{"compound": "Fe14NiIr", "space_group": "Cmmm", "method": "r2SCAN", "Ni-projected spin moment magnitude from a calculation with spin-orbit coupling [Bohr magnetons]": 1.08, "Ir-projected spin moment magnitude from a calculation with spin-orbit coupling [Bohr magnetons]": 0.75, "spin contribution to the total magnetic moment with SOC [μB per formula unit]": 40.10}